DFT results

| crystal | space group | theory | result | experiment |
|---|---|---|---|---|
| Bi₂Te₂Se | Immm, orthorhombic | DFT-r2SCAN | ρ 7.204 g/cm^3; average nearest-neighbor distance 3.022 Å; a-axis length 4.271 Å; b-axis lattice constant 6.314 Å; c lattice constant 12.86 Å; ⟨dNN⟩ (Te site, 4-fold coordination) 3.129 Å | Bi2Te2Se (kawazulite, R-3m): density 8.08 g/cm³ (calculated from X-ray cell) |
| YRhBC | P4/nmm | DFT-r2SCAN | ρ 6.734 g/cm^3; average nearest-neighbor distance 1.903 Å; a-axis length 3.695 Å; c lattice constant 7.751 Å; ⟨dNN⟩ (Rh site, 4-fold coordination) 2.222 Å | - |